Calculated properties

Task: estimate the vdW-DF2 result for monoclinic Ag3Rh3Co6Al4 (Cm, No. 8).
Answer: density of states N(E) averaged over approximately E_F ± 0.4 eV 0.875 states/eV per atom, spin polarization ratio near the Fermi energy -56.11 % and largest atomic spin magnetic moment 1.669 μB